DFT results

- Mg₃Zn₄S₇ in Cm, neutral Zn vacancy (V_Zn) (site 3 of 4), 42 atoms/cell: r2SCAN cell spin magnetic moment 2 μ_B, largest local magnetic moment (spin contribution) 0.273 μ_B
- Zn2MnPN4 in Fmm2, Ge substituting for P, 1 in 4: PBEsol (remark: doubtful) cell spin magnetic moment 0.099 μ_B, largest local magnetic moment (spin contribution) 3.214 μ_B